Relaxed structures from a DFT study of a Si dangling bond (backed by two Si and one O) near the interface of HfSiO4 on Si(001)

They can include metastable forms and reference structures, such as a clean host or a free molecule. Learned potentials proposed many of the starting structures, and made any amorphous part.

A reaction's end (H5Hf19O89Si123, net moment 1 μB), relaxed in r2SCAN:
236
Lattice="10.8885 0 0 0 10.8885 0 -1.2979 0.0441 32.6726" pbc="T T T"
O 9.264 1.43 0.133
O 1.225 3.935 0.053
O 3.613 6.815 0.064
Si 0.27 5.221 0.445
Si 4.846 5.771 0.426
Si 5.646 10.244 0.434
Si 8.122 2.501 0.625
Si 7.453 8.649 0.609
Si 10.367 0.347 0.681
Si 2.301 2.882 0.735
Si 2.57 7.923 0.716
Si 9.348 4.181 1.722
Si 6.5 1.236 1.754
Si 6.473 6.872 1.781
Si 3.862 9.528 1.842
Si 3.865 4.148 1.891
Si 9.209 9.566 1.87
Si 1.063 1.411 2.033
Si 1.124 6.723 2.049
Si 5.211 2.683 3.139
Si 7.91 5.489 3.079
Si 10.579 8.17 3.209
Si 2.488 10.884 3.219
Si 7.875 0.023 3.266
Si 10.601 2.845 3.277
Si 5.146 8.149 3.268
Si 2.526 5.425 3.373
Si 6.584 4.084 4.486
Si 3.828 1.383 4.567
Si 9.245 1.423 4.586
Si 9.214 6.816 4.557
Si 1.101 9.521 4.556
Si 6.521 9.531 4.609
Si 1.102 4.099 4.674
Si 3.844 6.825 4.683
Si 10.633 0.03 5.9
Si 7.899 2.766 5.941
Si 5.238 5.426 5.928
Si 5.168 0.022 5.95
Si 2.465 2.708 5.972
Si 10.6 5.486 5.951
Si 2.445 8.194 5.973
Si 7.885 8.168 5.954
Si 1.093 1.35 7.32
Si 6.541 1.391 7.292
Si 3.844 4.092 7.289
Si 9.261 4.109 7.321
Si 1.08 6.833 7.312
Si 6.551 6.795 7.332
Si 3.81 9.555 7.33
Si 9.27 9.556 7.268
Si 7.905 0.018 8.636
Si 2.472 5.464 8.635
Si -0.273 8.203 8.647
Si 2.449 0.011 8.7
Si -0.265 2.731 8.669
Si 5.195 2.747 8.657
Si 7.911 5.452 8.704
Si 5.176 8.172 8.676
Si 3.843 1.394 10.011
Si 9.236 1.374 10.025
Si 1.126 4.103 10.001
Si 3.81 6.81 10.042
Si 9.27 6.852 10.02
Si 1.083 9.518 10.041
Si 6.561 9.542 10.02
Si 6.533 4.09 10.06
Si -0.238 5.485 11.332
Si 5.197 0.03 11.362
Si 7.867 2.708 11.424
Si 2.52 2.776 11.365
Si 5.185 5.468 11.42
Si 2.444 8.159 11.411
Si 7.907 8.181 11.407
Si -0.298 10.882 11.361
Si 1.127 1.37 12.6
Si 9.258 4.157 12.659
Si 3.844 9.555 12.703
Si 6.496 1.343 12.828
Si 3.858 4.112 12.818
Si 1.09 6.781 12.78
Si 6.54 6.835 12.795
Si 9.251 9.54 12.782
Si -0.212 2.769 13.861
Si 2.462 0.045 13.991
Si 7.902 5.429 14.113
Si -0.283 8.145 14.115
Si 5.17 8.239 14.133
Si 5.18 2.739 14.236
Si 2.478 5.459 14.177
Si 7.849 10.842 14.182
Si 9.316 1.471 15.192
Si 1.082 3.989 15.372
Si 1.168 9.539 15.353
Si 3.687 1.375 15.5
Si 3.85 6.859 15.532
Si 6.627 4.062 15.596
Si 9.24 6.938 15.652
Si 6.516 9.481 15.679
Si -0.163 0.178 16.474
Si -0.42 5.209 16.618
Si 5.572 5.828 16.728
Si 8.385 2.911 16.781
H 9.73 7.846 16.827
Si 2.732 8.519 16.806
Si 4.895 10.781 16.823
Si 1.995 2.394 16.861
Si 7.221 7.524 16.922
O 9.399 4.127 17.247
O 0.873 1.212 17.263
O 3.837 9.634 17.523
O 9.753 10.207 17.485
O 0.473 5.929 17.766
H 8.951 10.672 17.763
O 5.351 0.809 18.113
O 8.264 1.944 18.07
H 5.161 5.452 18.102
O 2.052 8.184 18.256
O 2.308 2.924 18.358
O 7.547 7.547 18.529
Hf 0.571 7.134 19.274
O 3.142 0.648 19.629
Si 4.771 1.005 19.609
O 9.914 8.534 19.81
O -0.31 0.473 19.867
Hf 3.185 9.421 19.885
Hf 8.845 1.73 19.979
Hf 1.498 2.096 20.014
O 9.773 5.885 19.989
O 4.136 7.734 20.09
O 5.076 2.459 20.22
O -0.136 3.265 20.162
O 4.298 5.053 20.25
O 7.52 0.379 20.296
O 1.272 9.251 20.312
O 8.299 3.638 20.427
O 1.911 6.291 20.369
Hf 8.229 7.3 20.372
Si -0.235 9.842 20.5
O 5.199 10.548 20.477
Si 9.686 4.397 20.713
Si 3.493 6.38 20.747
Si 4.231 3.627 21.011
O 2.691 3.175 21.104
O 7.595 8.996 21.285
Si 6.617 10.368 21.444
O 7.036 6.229 21.668
O 1.385 0.956 21.911
O 9.327 1.669 22.117
O 3.163 9.759 22.053
O -0.62 9.906 22.07
O 9.924 4.737 22.288
O 3.628 6.567 22.327
O 9.28 7.367 22.365
O 4.901 3.882 22.498
O 6.907 0.582 22.648
O 5.731 9.251 22.613
Si 2.667 0.291 22.726
O 3.839 1.347 22.924
Si 8.014 1.673 23.134
Si 9.648 6.036 23.228
Hf 7.34 8.01 23.208
Hf -0.184 0.389 23.322
Hf 6.543 5.05 23.335
Hf 4.126 8.196 23.328
O 7.328 3.114 23.379
O 5.732 6.972 23.914
O 2.077 7.989 24.022
O 8.242 5.898 24.07
O 1.854 10.891 24.113
Hf 4.584 2.676 24.198
O 0.043 6.17 24.177
O 8.899 0.992 24.358
O 7.829 9.148 24.675
Si 1.341 6.808 24.878
O 5.689 1.3 25.018
O -0.236 10.014 24.959
O 5.618 4.384 25.171
O 2.443 5.655 25.206
O 3.974 9.206 25.168
O 3.019 3.105 25.326
Hf 1.745 9.421 25.73
Hf 8.864 10.32 25.805
Si 2.533 4.381 26.202
O 0.963 7.665 26.201
Si 5.915 1.093 26.582
Si 4.535 9.261 26.691
O 7.451 0.678 26.927
O 1.073 4.267 26.928
O -1.048 1.173 26.952
O 5.664 8.16 27.064
O 5.065 10.724 27.082
Hf 5.716 4.418 27.212
O 1.207 10.616 27.225
O 5.625 2.49 27.304
O 3.592 4.606 27.443
O 8.987 9.167 27.409
O 3.167 9.09 27.525
O 7.636 4.71 27.731
Si 0.216 0.77 27.821
O 1.143 2.009 28.392
O 5.196 6.139 28.641
Si 5.81 7.645 28.621
Hf 8.415 1.094 28.683
Hf 0.609 4.089 28.775
O 9.578 3.203 28.886
Si 8.481 8.886 28.909
Si 8.657 4.597 28.981
O 7.393 7.672 29
O 3.552 0.841 29.054
O -0.912 5.608 29.051
O -0.581 0.299 29.187
O 5.261 3.804 29.543
O 7.848 10.262 29.472
Si 2.324 1.69 29.571
O 1.63 5.711 29.634
O 4.916 8.562 29.587
Hf 3.689 5.041 29.694
Hf 3.358 9.773 29.66
O 7.182 2.072 29.787
O -1.076 8.504 29.822
O 2.419 3.303 29.889
O 1.627 8.765 29.921
O 7.734 4.552 30.325
Si 6.559 3.401 30.428
Hf 0.191 7.012 30.39
O 1.592 0.66 30.601
Hf 0.209 10.094 30.737
O 3.994 5.384 31.582
O 3.863 10.259 31.557
O -0.935 6.094 31.714
H 6.58 8.288 31.913
O 6.126 3.195 31.963
O -1.027 10.789 32.04
O 0.417 8.42 32.055
H 1.709 2.221 32.319

A reaction's end (H5Hf19O89Si123, net moment 1 μB), relaxed in r2SCAN under constraints:
236
Lattice="10.8885 0 0 0 10.8885 0 -1.2979 0.0441 32.6726" pbc="T T T"
O 9.238 1.431 0.134
O 1.195 3.94 0.061
O 3.581 6.814 0.063
Si 4.817 5.775 0.437
Si 5.622 10.249 0.448
Si 0.243 5.228 0.454
Si 8.097 2.503 0.628
Si 7.424 8.651 0.624
Si 10.344 0.35 0.683
Si 2.27 2.887 0.746
Si 2.546 7.927 0.726
Si 9.317 4.186 1.728
Si 6.472 1.244 1.763
Si 6.441 6.876 1.795
Si 3.835 4.152 1.902
Si 3.835 9.533 1.853
Si 9.183 9.572 1.878
Si 1.031 1.415 2.043
Si 1.095 6.731 2.058
Si 7.876 5.489 3.09
Si 5.18 2.687 3.151
Si 10.547 8.175 3.222
Si 2.455 10.886 3.23
Si 7.846 0.028 3.276
Si 10.567 2.849 3.287
Si 5.113 8.153 3.283
Si 2.494 5.431 3.384
Si 6.55 4.088 4.501
Si 3.794 1.387 4.577
Si 9.21 1.428 4.6
Si 9.178 6.82 4.567
Si 1.067 9.526 4.572
Si 6.489 9.536 4.621
Si 1.067 4.104 4.684
Si 3.809 6.83 4.698
Si 10.597 0.035 5.916
Si 5.201 5.429 5.945
Si 5.132 0.025 5.962
Si 2.429 2.711 5.983
Si 7.863 2.769 5.958
Si 10.562 5.49 5.963
Si 2.408 8.197 5.99
Si 7.849 8.17 5.966
Si 1.057 1.357 7.337
Si 6.501 1.393 7.307
Si 3.805 4.095 7.304
Si 9.224 4.115 7.338
Si 1.037 6.836 7.327
Si 6.513 6.801 7.349
Si 3.773 9.561 7.346
Si 9.233 9.558 7.282
Si 7.862 0.014 8.648
Si 2.424 5.463 8.648
Si 2.411 0.018 8.717
Si -0.303 2.737 8.688
Si 5.152 2.748 8.673
Si 7.873 5.458 8.721
Si -0.311 8.209 8.666
Si 5.134 8.175 8.693
Si 3.8 1.4 10.034
Si 9.195 1.37 10.031
Si 1.086 4.106 10.029
Si 3.752 6.816 10.049
Si 9.233 6.858 10.041
Si 6.516 9.546 10.041
Si 6.491 4.093 10.068
Si 1.043 9.529 10.06
Si 5.151 0.032 11.381
Si 7.829 2.702 11.418
Si 2.47 2.769 11.397
Si -0.274 5.496 11.356
Si 5.122 5.469 11.409
Si 2.398 8.169 11.43
Si 7.861 8.182 11.426
Si -0.338 10.892 11.378
Si 1.075 1.365 12.648
Si 9.214 4.144 12.649
Si 3.806 9.552 12.727
Si 6.458 1.351 12.832
Si 3.814 4.118 12.832
Si 1.047 6.801 12.815
Si 6.468 6.824 12.776
Si 9.211 9.553 12.798
Si -0.243 2.792 13.893
Si 2.391 0.029 14.026
Si 7.823 5.392 14.046
Si 5.145 8.241 14.123
Si 5.141 2.736 14.238
Si 2.451 5.487 14.193
Si -0.363 8.139 14.152
Si 7.797 10.846 14.184
Si 9.224 1.517 15.198
Si 1.04 4.05 15.405
Si 9.054 6.804 15.444
Si 1.135 9.473 15.405
Si 3.65 1.373 15.497
Si 3.849 6.87 15.543
Si 6.584 4.063 15.594
Si 6.489 9.469 15.674
Si -0.018 0.354 16.233
Si -0.516 5.292 16.584
Si 5.603 5.87 16.71
Si 8.341 2.964 16.799
Si 2.743 8.498 16.83
Si 4.882 10.786 16.809
Si 2.017 2.466 16.852
Si 7.29 7.538 16.879
O 0.871 1.282 17.26
O 9.368 4.173 17.271
O 3.825 9.647 17.536
O 9.086 10.154 17.47
O 0.309 6.171 17.682
H 8.522 10.905 17.735
O 5.355 0.815 18.1
O 8.238 1.977 18.084
H 5.2 5.501 18.089
O 2.086 8.188 18.302
H 9.216 9.594 18.258
O 2.339 2.955 18.366
O 7.627 7.558 18.5
Hf 0.592 7.15 19.314
O 3.155 0.648 19.634
Si 4.787 1.004 19.598
O 9.913 8.609 19.72
O -0.278 0.453 19.813
Hf 3.199 9.412 19.87
Hf 8.877 1.741 19.972
Hf 1.538 2.115 20.01
O 9.814 5.897 20.014
O 4.161 7.738 20.105
O 5.102 2.451 20.222
O -0.109 3.268 20.164
O 7.566 0.372 20.283
O 4.358 5.053 20.262
O 1.957 6.232 20.321
O 8.329 3.647 20.429
Hf 8.227 7.283 20.363
O 1.282 9.193 20.364
Si -0.202 9.854 20.509
O 5.229 10.55 20.461
Si 9.716 4.4 20.724
Si 3.525 6.369 20.743
Si 4.269 3.625 21.014
O 2.724 3.187 21.108
O 7.609 8.988 21.265
Si 6.642 10.371 21.429
O 7.049 6.223 21.65
O 1.396 0.95 21.894
O 3.188 9.769 22.049
O 9.355 1.672 22.105
O -0.623 9.914 22.062
O 9.95 4.737 22.299
O 3.623 6.571 22.324
O 9.304 7.37 22.333
O 4.929 3.877 22.507
O 6.93 0.597 22.626
O 5.755 9.26 22.605
Si 2.68 0.296 22.718
O 3.842 1.361 22.923
Si 8.039 1.683 23.12
Si 9.667 6.05 23.218
Hf 7.356 8.015 23.197
Hf -0.169 0.391 23.325
Hf 6.561 5.046 23.344
Hf 4.14 8.205 23.316
O 7.376 3.131 23.371
O 5.747 6.977 23.896
O 2.094 8 24.021
O 8.257 5.927 24.055
O 1.864 10.898 24.105
Hf 4.574 2.687 24.209
O 0.055 6.196 24.171
O 8.918 0.998 24.347
O 7.849 9.157 24.657
Si 1.355 6.822 24.877
O 5.695 1.313 25.008
O -0.225 10.019 24.955
O 5.628 4.389 25.168
O 2.446 5.661 25.206
O 3.993 9.212 25.158
O 3.009 3.112 25.334
Hf 1.764 9.43 25.733
Hf 8.874 10.326 25.804
Si 2.527 4.392 26.21
O 0.975 7.678 26.199
Si 5.921 1.102 26.574
Si 4.544 9.268 26.686
O 7.457 0.69 26.916
O -1.044 1.177 26.948
O 1.067 4.282 26.933
O 5.668 8.165 27.063
O 5.073 10.733 27.073
Hf 5.712 4.426 27.223
O 1.212 10.63 27.217
O 5.62 2.497 27.295
O 3.589 4.616 27.445
O 8.986 9.168 27.403
O 3.17 9.102 27.511
O 7.63 4.715 27.738
Si 0.218 0.778 27.821
O 1.141 2.019 28.394
O 5.191 6.149 28.646
Si 5.809 7.654 28.623
Hf 8.416 1.102 28.681
Hf 0.604 4.098 28.782
O 9.573 3.206 28.888
Si 8.482 8.891 28.906
Si 8.651 4.599 28.989
O 7.392 7.678 29.001
O 3.547 0.849 29.057
O -0.918 5.61 29.059
O -0.581 0.303 29.183
O 5.257 3.814 29.535
O 7.847 10.269 29.461
Si 2.32 1.699 29.576
O 1.624 5.72 29.639
O 4.914 8.576 29.582
Hf 3.681 5.051 29.705
Hf 3.355 9.784 29.671
O 7.172 2.076 29.776
O -1.077 8.511 29.82
O 2.416 3.312 29.892
O 1.624 8.778 29.926
O 7.727 4.55 30.331
Si 6.549 3.401 30.427
Hf 0.183 7.02 30.406
O 1.585 0.672 30.605
Hf 0.201 10.105 30.746
O 3.976 5.389 31.591
O 3.849 10.262 31.565
O -0.95 6.102 31.72
H 6.547 8.29 31.926
O 6.106 3.189 31.957
O -1.047 10.8 32.038
O 0.401 8.431 32.059
H 1.676 2.228 32.327

A reaction's end (H5Hf19O89Si123, net moment 1 μB), relaxed in r2SCAN:
236
Lattice="10.8885 0 0 0 10.8885 0 -1.2979 0.0441 32.6726" pbc="T T T"
O 9.254 1.428 0.13
O 1.215 3.937 0.056
O 3.599 6.814 0.061
Si 0.26 5.223 0.447
Si 4.834 5.772 0.427
Si 5.636 10.245 0.436
Si 8.113 2.5 0.622
Si 7.441 8.648 0.614
Si 10.359 0.346 0.678
Si 2.289 2.883 0.74
Si 2.559 7.925 0.715
Si 9.336 4.181 1.723
Si 6.49 1.238 1.756
Si 6.46 6.871 1.785
Si 3.851 9.529 1.844
Si 3.854 4.149 1.895
Si 9.199 9.568 1.872
Si 1.05 1.411 2.035
Si 1.112 6.726 2.051
Si 5.2 2.683 3.143
Si 7.896 5.487 3.081
Si 10.566 8.171 3.215
Si 2.475 10.883 3.222
Si 7.864 0.023 3.271
Si 10.587 2.843 3.281
Si 5.132 8.148 3.272
Si 2.514 5.427 3.377
Si 6.571 4.083 4.493
Si 3.815 1.382 4.57
Si 9.232 1.421 4.596
Si 9.199 6.814 4.559
Si 1.089 9.522 4.564
Si 6.508 9.529 4.613
Si 1.088 4.099 4.677
Si 3.831 6.824 4.691
Si 10.621 0.029 5.914
Si 5.224 5.424 5.938
Si 5.153 0.019 5.954
Si 2.451 2.707 5.976
Si 7.885 2.765 5.95
Si 10.583 5.485 5.955
Si 2.431 8.193 5.982
Si 7.869 8.164 5.959
Si 1.084 1.353 7.335
Si 6.524 1.387 7.298
Si 3.829 4.089 7.297
Si 9.247 4.109 7.331
Si 1.06 6.831 7.317
Si 6.538 6.794 7.344
Si 9.256 9.547 7.276
Si 3.796 9.555 7.34
Si 7.89 0.011 8.638
Si 2.448 5.46 8.638
Si 2.44 0.011 8.716
Si -0.278 2.734 8.684
Si 5.177 2.739 8.667
Si 7.899 5.451 8.719
Si -0.289 8.197 8.664
Si 5.159 8.171 8.688
Si 3.833 1.392 10.037
Si 9.224 1.362 10.025
Si 1.112 4.106 10.024
Si 3.775 6.81 10.04
Si 9.261 6.843 10.048
Si 6.55 9.541 10.031
Si 6.519 4.08 10.063
Si 1.064 9.522 10.054
Si 5.195 0.025 11.387
Si 7.86 2.689 11.42
Si 2.495 2.768 11.39
Si -0.245 5.481 11.377
Si 5.148 5.46 11.397
Si 2.419 8.164 11.424
Si 7.896 8.184 11.421
Si -0.314 10.885 11.382
Si 1.101 1.369 12.644
Si 9.255 4.104 12.67
Si 3.826 9.55 12.714
Si 3.838 4.113 12.821
Si 1.072 6.81 12.83
Si 6.494 6.826 12.752
Si 9.237 9.551 12.811
Si 6.513 1.333 12.852
Si 2.439 0.033 14.018
Si -0.228 2.742 13.954
Si 7.859 5.402 14.032
Si 5.176 8.248 14.121
Si 5.17 2.73 14.223
Si 2.479 5.476 14.193
Si -0.319 8.174 14.186
Si 7.864 10.844 14.242
Si 9.349 1.418 15.347
Si 1.071 4.044 15.413
Si 9.085 6.812 15.441
Si 1.154 9.561 15.438
Si 3.689 1.377 15.498
Si 3.877 6.864 15.529
Si 6.612 4.065 15.554
Si 6.528 9.457 15.699
Si -0.489 5.297 16.584
Si -0.065 0.211 16.69
Si 5.619 5.839 16.709
Si 8.359 2.98 16.79
Si 2.758 8.504 16.817
Si 4.906 10.773 16.812
Si 2.081 2.494 16.884
Si 7.299 7.51 16.884
O 9.38 4.191 17.262
O 0.979 1.325 17.409
O 3.85 9.638 17.537
O 0.329 6.179 17.675
O 8.079 10.292 17.672
H 7.923 0.365 17.771
O 5.371 0.812 18.099
O 8.143 2.087 18.125
H 5.219 5.464 18.088
O 2.113 8.168 18.286
O 2.444 3.042 18.367
O 7.597 7.538 18.509
H 7.842 9.936 18.537
Hf 0.585 7.18 19.302
O 3.158 0.653 19.603
Si 4.788 1.009 19.592
O -0.34 0.463 19.787
O 9.899 8.568 19.752
Hf 1.536 2.111 19.928
Hf 3.197 9.416 19.858
Hf 8.849 1.763 19.984
O 9.818 5.897 20.003
O -0.115 3.265 20.136
O 4.154 7.741 20.118
O 5.098 2.456 20.215
O 7.524 0.401 20.306
O 4.325 5.057 20.251
O 1.932 6.268 20.344
O 1.262 9.245 20.291
Hf 8.236 7.279 20.363
O 8.332 3.669 20.462
Si -0.243 9.859 20.467
O 5.212 10.549 20.461
Si 9.733 4.407 20.723
Si 3.506 6.374 20.748
Si 4.243 3.623 20.996
O 2.703 3.166 21.076
O 7.588 8.993 21.251
Si 6.617 10.372 21.446
O 7.038 6.229 21.655
O 1.381 0.953 21.852
O 3.165 9.764 22.028
O -0.633 9.922 22.032
O 9.334 1.678 22.101
O 9.982 4.747 22.296
O 3.619 6.561 22.331
O 9.29 7.369 22.345
O 4.905 3.878 22.49
O 5.738 9.263 22.605
Si 2.661 0.302 22.683
O 6.918 0.584 22.65
O 3.833 1.356 22.9
Si 8.023 1.682 23.125
Si 9.661 6.046 23.223
Hf 7.342 8.012 23.189
Hf -0.177 0.394 23.295
Hf 6.544 5.047 23.329
Hf 4.124 8.203 23.309
O 7.348 3.125 23.369
O 5.735 6.98 23.895
O 8.247 5.903 24.049
O 2.079 8 24.01
O 1.85 10.906 24.074
Hf 4.561 2.683 24.187
O 0.037 6.201 24.192
O 8.916 1.001 24.343
O 7.845 9.151 24.651
Si 1.346 6.827 24.879
O -0.229 10.02 24.934
O 5.677 1.314 25.003
O 5.614 4.386 25.159
O 2.441 5.669 25.206
O 3.977 9.215 25.153
O 3.001 3.115 25.318
Hf 1.754 9.442 25.711
Hf 8.874 10.325 25.789
Si 2.525 4.392 26.2
O 0.977 7.691 26.199
Si 5.916 1.101 26.566
Si 4.535 9.269 26.68
O 7.454 0.685 26.903
O -1.048 1.18 26.939
O 1.066 4.281 26.926
O 5.659 8.163 27.052
O 5.071 10.731 27.067
Hf 5.711 4.423 27.206
O 1.213 10.64 27.198
O 5.628 2.495 27.294
O 3.588 4.609 27.437
O 8.991 9.171 27.392
O 3.167 9.107 27.513
O 7.63 4.716 27.725
Si 0.216 0.782 27.81
O 1.14 2.019 28.388
O 5.192 6.144 28.634
Si 5.807 7.651 28.61
Hf 8.414 1.1 28.667
Hf 0.605 4.097 28.774
O 9.574 3.207 28.877
Si 8.482 8.89 28.892
Si 8.651 4.6 28.976
O -0.918 5.612 29.049
O 7.392 7.678 28.983
O 3.547 0.847 29.051
O -0.581 0.301 29.172
O 5.257 3.808 29.535
O 7.847 10.267 29.45
Si 2.32 1.698 29.569
O 1.626 5.718 29.632
O 4.916 8.569 29.576
Hf 3.686 5.046 29.694
Hf 3.357 9.78 29.658
O 7.179 2.074 29.773
O -1.079 8.509 29.811
O 2.416 3.31 29.887
O 1.625 8.776 29.916
O 7.729 4.552 30.32
Si 6.554 3.4 30.421
Hf 0.184 7.017 30.392
O 1.585 0.67 30.597
Hf 0.203 10.101 30.731
O 3.986 5.386 31.581
O 3.858 10.261 31.556
O -0.94 6.097 31.713
H 6.567 8.288 31.918
O 6.12 3.189 31.954
O 0.411 8.425 32.05
O -1.036 10.792 32.034
H 1.697 2.222 32.322

A reaction's end (H5Hf19O89Si123, net moment 1 μB), relaxed in r2SCAN:
236
Lattice="10.8885 0 0 0 10.8885 0 -1.2979 0.0441 32.6726" pbc="T T T"
O 1.228 3.919 0.049
O 9.274 1.412 0.125
O 3.624 6.801 0.076
Si 0.275 5.208 0.43
Si 4.856 5.753 0.41
Si 5.643 10.22 0.386
Si 8.13 2.484 0.613
Si 7.457 8.629 0.587
Si 10.379 0.329 0.669
Si 2.304 2.863 0.723
Si 2.571 7.911 0.696
Si 6.502 1.211 1.729
Si 9.357 4.163 1.713
Si 6.482 6.853 1.768
Si 3.869 9.514 1.821
Si 3.873 4.127 1.877
Si 9.212 9.547 1.854
Si 1.068 1.395 2.028
Si 1.129 6.709 2.036
Si 5.218 2.66 3.124
Si 7.917 5.47 3.07
Si 10.582 8.152 3.2
Si 2.496 10.864 3.208
Si 7.876 10.891 3.25
Si 10.606 2.828 3.272
Si 5.152 8.133 3.251
Si 2.532 5.407 3.357
Si 6.59 4.061 4.475
Si 9.221 6.795 4.55
Si 1.107 9.501 4.548
Si 3.836 1.362 4.557
Si 9.247 1.401 4.574
Si 6.527 9.51 4.596
Si 1.11 4.081 4.664
Si 3.852 6.805 4.668
Si 10.635 0.01 5.897
Si 7.904 2.743 5.936
Si 5.244 5.405 5.922
Si 10.607 5.464 5.948
Si 7.889 8.147 5.947
Si 5.175 10.887 5.944
Si 2.471 2.686 5.965
Si 2.454 8.17 5.967
Si 1.099 1.33 7.316
Si 6.548 1.365 7.287
Si 3.85 4.069 7.281
Si 9.269 4.084 7.317
Si 1.09 6.807 7.308
Si 6.558 6.774 7.326
Si 3.82 9.531 7.326
Si 9.274 9.531 7.264
Si 2.478 5.435 8.641
Si -0.262 8.18 8.646
Si 7.906 10.876 8.641
Si -0.258 2.708 8.679
Si 5.198 2.721 8.655
Si 7.921 5.431 8.703
Si 5.184 8.148 8.685
Si 2.455 10.875 8.699
Si 9.245 1.336 10.024
Si 3.848 1.367 10.009
Si 1.136 4.075 10.016
Si 6.538 4.067 10.047
Si 3.811 6.786 10.043
Si 9.287 6.827 10.02
Si 1.096 9.491 10.042
Si 6.567 9.515 10.037
Si 2.522 2.732 11.39
Si 7.87 2.676 11.411
Si 5.189 5.442 11.42
Si -0.217 5.474 11.357
Si 2.45 8.136 11.432
Si 7.932 8.152 11.425
Si -0.287 10.847 11.379
Si 5.183 10.888 11.384
Si 1.153 1.3 12.633
Si 9.264 4.117 12.628
Si 3.829 9.532 12.739
Si 6.495 1.324 12.819
Si 3.864 4.085 12.816
Si 1.101 6.777 12.827
Si 6.553 6.802 12.782
Si 9.287 9.497 12.815
Si -0.192 2.748 13.857
Si 7.926 5.379 14.102
Si 5.206 8.227 14.139
Si 2.388 10.812 14.1
Si 5.163 2.702 14.248
Si 2.517 5.451 14.205
Si -0.266 8.118 14.23
Si 7.864 10.829 14.164
Si 9.34 1.436 15.163
Si 1.096 3.979 15.353
Si 3.662 1.33 15.491
Si 3.928 6.837 15.544
Si 9.181 6.772 15.53
Si 6.632 4.024 15.574
Si 1.147 9.408 15.625
Si 6.56 9.487 15.668
Si -0.219 0.147 16.545
Si -0.405 5.175 16.663
Si 5.684 5.837 16.727
Si 8.383 2.866 16.76
Si 4.938 10.807 16.847
Si 1.972 2.375 16.878
Si 7.366 7.545 16.91
Si 2.875 8.444 16.948
O 9.401 4.074 17.215
O 0.821 1.228 17.262
H 0.297 8.269 17.449
O 9.55 10.33 17.517
O 3.95 9.641 17.563
H 8.816 0.044 17.723
O 0.519 5.778 17.823
O 5.356 0.873 18.113
O 8.226 1.921 18.052
H 5.272 5.497 18.113
O 2.303 2.925 18.351
O 7.583 7.621 18.522
O 2.525 7.945 18.458
Hf 0.565 7.252 19.122
O 3.127 0.681 19.639
Si 4.744 1.06 19.604
O 9.915 8.591 19.825
O -0.34 0.564 19.857
O 9.745 5.955 19.927
Hf 8.811 1.785 19.994
Hf 1.468 2.136 20.033
Hf 3.24 9.436 19.963
O -0.146 3.329 20.142
O 1.28 9.405 20.075
O 5.041 2.533 20.178
O 7.466 0.46 20.315
O 4.191 5.152 20.303
O 8.29 3.701 20.382
Hf 8.258 7.371 20.381
Si -0.222 9.915 20.444
O 1.788 6.431 20.458
O 5.174 10.59 20.47
Si 9.677 4.478 20.663
O 4.072 7.818 20.771
Si 4.202 3.686 21
Si 3.304 6.352 20.984
O 2.669 3.22 21.108
O 7.585 9.068 21.287
Si 6.583 10.416 21.467
O 7.05 6.269 21.638
O 1.353 1.059 21.933
O -0.529 9.946 22.03
O 9.302 1.7 22.111
O 3.069 9.854 22.066
O 9.886 4.812 22.243
O 9.256 7.441 22.374
O 4.927 3.899 22.465
O 3.398 6.312 22.583
O 5.702 9.313 22.61
Si 2.632 0.386 22.748
O 6.881 0.634 22.664
O 3.829 1.411 22.916
Si 7.995 1.716 23.139
Si 9.621 6.093 23.211
Hf 4.034 8.144 23.17
Hf 7.286 8.07 23.191
Hf -0.202 0.432 23.314
Hf 6.546 5.096 23.289
O 7.338 3.167 23.372
O 5.677 6.99 23.807
O 2.01 8.04 23.975
O 1.825 0.102 24.139
O 8.218 5.948 24.059
Hf 4.585 2.739 24.18
O 0.016 6.184 24.167
O 8.883 1.026 24.357
O 7.781 9.174 24.686
Si 1.31 6.845 24.849
O -0.258 10.036 24.93
O 5.705 1.37 24.987
O 3.954 9.162 25.073
O 5.618 4.43 25.16
O 2.412 5.714 25.24
O 3.013 3.158 25.306
Hf 1.74 9.447 25.689
Hf 8.849 10.34 25.785
Si 2.516 4.419 26.194
O 0.931 7.712 26.169
Si 5.902 1.112 26.546
Si 4.532 9.245 26.587
O 7.432 0.698 26.919
O -1.061 1.183 26.948
O 1.059 4.271 26.924
O 5.651 8.147 27.008
O 5.056 10.715 26.974
Hf 5.707 4.425 27.183
O 1.186 10.598 27.228
O 5.592 2.495 27.294
O 3.577 4.619 27.442
O 8.984 9.201 27.402
O 3.175 9.103 27.457
O 7.627 4.701 27.72
Si 0.202 0.766 27.81
O 1.136 2.005 28.373
O 5.197 6.138 28.617
Si 5.8 7.649 28.569
Hf 8.4 1.095 28.67
Hf 0.601 4.08 28.765
O 9.57 3.203 28.883
Si 8.468 8.898 28.892
O 3.555 0.837 29.01
Si 8.646 4.595 28.969
O -0.924 5.609 29.039
O 7.381 7.683 28.96
O -0.594 0.309 29.185
Si 2.329 1.685 29.538
O 5.25 3.803 29.548
O 4.905 8.565 29.535
O 7.834 10.266 29.472
O 1.62 5.704 29.629
Hf 3.345 9.765 29.589
Hf 3.686 5.039 29.667
O 7.176 2.075 29.784
O -1.092 8.505 29.81
O 2.419 3.295 29.87
O 1.615 8.754 29.877
O 7.727 4.557 30.317
Si 6.554 3.404 30.421
Hf 0.174 7.004 30.358
O 1.605 0.645 30.566
Hf 0.213 10.086 30.706
O 3.859 10.234 31.515
O 3.995 5.377 31.566
O -0.935 6.084 31.704
H 6.594 8.257 31.898
O 6.134 3.192 31.962
O 0.434 8.404 32.029
O -1.002 10.77 32.041
H 1.702 2.195 32.305
